DFT results

Compound & Space group & Functional & Average volume per atom [A^3/atom] \\
\hline
Pd8AgGa2 & C2/m & r²SCAN & 15.0 \\
Na$_{2}$AgSbCl$_{8}$ & P2/m & r2SCAN+rVV10 & 26.3 \\
Sr$_{2}$RhAuAl$_{4}$ & Amm2 & r²SCAN & 22.7 \\
RbYNiCl$_{6}$ & P312 & r2SCAN+U+rVV10 & 29.7 \\
Rb$_{2}$AcUS$_{4}$ & P2/m & r2SCAN+rVV10 & 30.6 \\
Na$_{2}$CaCuBr$_{5}$ & Cmc2$_{1}$ & r2SCAN+rVV10 & 26.6 \\
MnSb$_{2}$Se$_{4}$ & C2/m & r2SCAN+rVV10 & 26.1 \\
Co2Al3Si & Fd-3m & r²SCAN & 12.5 \\
LaNi$_{4}$In & Cmmm & r²SCAN & 15.8 \\
CsPdGaF$_{6}$ & P312 & r²SCAN & 18.8 \\
RbFeNbSe$_{3}$ & P2$_{1}$/m & r²SCAN & 24.7 \\
Y$_{3}$MgAl & Cmcm & r²SCAN & 27.0 \\